Computed values

Compound; Space group; System; Method; Result
Ba2NiO4; I4/mmm; -; PBEsol+DMFT; "largest lasting moment of a d shell in the paramagnet 0.186 μB; largest instantaneous moment of a d shell 1.237 μB"
FeCo2B; -; (010) film, about 10 Å thick, with Ni for the outermost Co; PBEsol+DMFT; "largest lasting moment of a d shell in the paramagnet 1.971 μB; largest instantaneous moment of a d shell 2.416 μB"
HfFe2Ge; Fm-3m; (110) surface, 12.5 Å film; PBEsol+DMFT; "largest lasting moment of a d shell in the paramagnet 0.972 μB; largest instantaneous moment of a d shell 2.020 μB; mass enhancement of the quasiparticles 1.859"
TaVN; P3m1; -; PBEsol+DMFT; "largest lasting moment of a d shell in the paramagnet 0.185 μB; largest instantaneous moment of a d shell 1.815 μB; mass enhancement of the quasiparticles 1.234"
TaTi3C4; Cmmm; neutral Ti monovacancy (V_Ti) (site 1 of 2), simulation box of 32 atoms; PBEsol+DMFT; "largest lasting moment of a d shell in the paramagnet 0.087 μB; largest instantaneous moment of a d shell 1.489 μB"
BaHfS3; Cmmm; Nb at the Hf position (Nb_Hf), sublattice concentration 1/6; PBEsol+DMFT; "largest lasting moment of a d shell in the paramagnet 0.709 μB; largest instantaneous moment of a d shell 1.702 μB"
NiAlP; -; film, in (110) orientation,, thickness t ≈ 12 Å (ordered-cell indices); PBEsol+DMFT; "largest lasting moment of a d shell in the paramagnet 0.028 μB; largest instantaneous moment of a d shell 0.955 μB; mass enhancement of the quasiparticles 1.085"
Pd2NiSi4; C2/m; -; PBEsol+DMFT; "largest lasting moment of a d shell in the paramagnet 0.024 μB; largest instantaneous moment of a d shell 0.971 μB; mass enhancement of the quasiparticles 1.039"
CrFe2Al; F-43m; -; PBEsol+DMFT; "largest lasting moment of a d shell in the paramagnet 2.199 μB; largest instantaneous moment of a d shell 2.712 μB"
VWO4; I41md; -; PBEsol+DMFT; "largest lasting moment of a d shell in the paramagnet 0.442 μB; largest instantaneous moment of a d shell 1.608 μB; mass enhancement of the quasiparticles 1.419"
HfCrPt6; P4/mmm; -; PBEsol+DMFT; "largest lasting moment of a d shell in the paramagnet 3.869 μB; largest instantaneous moment of a d shell 4.038 μB"
Li2Cu2TeO6; C2/m; neutral interstitial Xe (Xe_i), simulation box of 33 atoms; PBEsol+DMFT; "largest lasting moment of a d shell in the paramagnet 0.859 μB; largest instantaneous moment of a d shell 0.942 μB"